Hf4AgN2S in P-6m2, #187; optB88-vdW; atomic volume 15.3 Å³ per atom
Ga3AlSb4 in Pmm2; PBEsol; lowest Γ-point phonon frequency excluding acoustic modes (imaginary reported as negative) 51.27 cm⁻¹; directionally averaged lattice thermal conductivity κL at 300 K 29.26 W/(m·K); average lattice thermal conductivity of the isotopically pure crystal at 300 K 29.88 W/(m·K)
Na6Ga2As3P in Cm, #8; r2SCAN; directionally averaged hole effective mass (harmonic mean) 0.861 m₀
AgAlTeSe in I2_12_12_1, #24; r2SCAN; CBM effective mass 0.16 m₀